Calculated properties

With r2SCAN meta-GGA, we obtain for Al4CO4 (space group Cmc21) (remark: signs depend on the cell's orientation) a second-harmonic coefficient (d33) of -1.28 pm/V, a second-harmonic coefficient (d31) of -0.74 pm/V and a second-harmonic coefficient (d32) of 0.07 pm/V.
With r2SCAN meta-GGA, we obtain for SrAl4O7 (space group Pmn21) (remark: signs depend on the cell's orientation) a second-harmonic coefficient (d31) of -0.21 pm/V.
With r2SCAN meta-GGA, we obtain for CuAlSeS (space group I212121) (remark: signs depend on the cell's orientation) a second-harmonic coefficient (d14) of 2.40 pm/V.
Calculations on GaAl3N4 (space group Pmn21) with r2SCAN meta-GGA (remark: signs depend on the cell's orientation) yield a second-harmonic coefficient (d33) of -1.60 pm/V, a second-harmonic coefficient (d31) of -0.60 pm/V and a second-harmonic coefficient (d32) of -0.57 pm/V.
Calculations on ordered In0.25Ga0.75N (space group Cm) with r2SCAN meta-GGA (remark: signs depend on the cell's orientation) yield a second-harmonic coefficient (d33) of -1.16 pm/V and a second-harmonic coefficient (d13) of -0.06 pm/V.
With r2SCAN meta-GGA, we obtain for AgCuAl2Se4 (space group I-42m) (remark: signs depend on the cell's orientation) a second-harmonic coefficient (d14) of 4.44 pm/V.
Calculations on Sr2BiAlS5 (space group Cmc21) with r2SCAN meta-GGA (remark: signs depend on the cell's orientation) yield a second-harmonic coefficient (d31) of -0.33 pm/V.